## HfZr2N3 [P2/m]
r2SCAN meta-GGA results
V/N: 12 Å³ per atom